Computed values

| compound | space group | theory | result |
|---|---|---|---|
| Zr₃Ni₃Ga₈ | C2/m, #12 | DFT (r2SCAN) | V/N 15.5 Å^3/atom |
| NpS₂Cl₂ | C2/m, #12 | r2SCAN+rVV10 | valence band DOS mass 7.0 m_e; Nv at 300 K 4.7e+20 per cm³; energy separation to the next valence band of the same spin 0.01 eV |
| YAg₂ScS₄ | P2/m, #10 | DFT (r2SCAN) | enthalpy of formation -1.45 eV/atom |
| BaCa6Mg | R-3m | DFT (r2SCAN) | V/N 42.4 Å^3/atom |
| Tl₂TbDyS₄ | P2/m, #10 | r2SCAN+rVV10 shifted to the HSE06 gap | refractive index extrapolated to infinite wavelength 2.58; electronic contribution to the dielectric constant 6.68; real refractive index (589 nm) 2.76; birefringence Δn at long wavelengths 0.074; birefringence at a wavelength of 589 nm 0.092; direct optical absorption onset E_onset at 1 μm⁻¹ 3.23 eV |
| YMgGaSn | Pmmm, #47 | DFT (r2SCAN) | Fermi-level density of states g(EF) in the presence of SOC 0.38 per eV per atom |
| MgIn₄Sn | C2/c, #15 | DFT (r2SCAN) | mean Bader effective charge QB of Mg 1.44 e; mean Bader effective charge QB of In -0.15 e; mean Bader effective charge QB of Sn -0.86 e |
| MnO(PO₄) | C2/c, #15 | r2SCAN+U | bulk modulus B 87 GPa |